Computed values

Within DFT (r2SCAN), tetragonal AgLiCs$_2$F$_4$ (I$\bar{4}$, no. 82) is found to have an electron effective mass m* of 0.61 m_0.